Crystal & Symmetry & Case & Method & Work function [eV] \\
\hline
W8Cr & I4/mmm & (110) surface, 13.2 Å film & TASK & 4.57 \\
TiW$_{6}$ (11-20) & No. 148 & t$_{film}$ = 11.8 Å & optB88-vdW & 4.34 \\
TiPd4Al3 & R-3m & (11-20) surface, 4.3 Å film & HSE06 & 4.66 \\
InBiO$_{2}$ (11-20) & No. 166 & t$_{film}$ = 8.4 Å & PBEsol & 3.93 \\